r²SCAN+rVV10 predicts that a surface N atom (bonded to H and Si, and to Hf of the adsorbate; accepting an H bond from N; 0.1 Å above the adsorbate-free surface's top heavy atom) beside the adsorbed product of the step N-Hf(NH2)2(NEtMe)* + NH3 → N-Hf(NH2)3* + HNEtMe (earlier: Hf(NEtMe)4 binds at N-H and loses NEtMe as HNEtMe, then NH3 replaces the grafted group's NEtMe with NH2, releasing HNEtMe (twice)) on β-Si<sub>3</sub>N<sub>4</sub>(0001) surface with 6.0 NH<sub>2</sub> and 6.0 NH groups per nm² (surface coverage 0.67 nm⁻²) (remark: the product may have lower forms) has a d(N–H) of 1.01 Å, a d(N–Si) of 1.70 Å, a N–Hf bond length to the adsorbate of 2.13 Å and a H···A distance as acceptor A in N–H···A of 2.30 Å.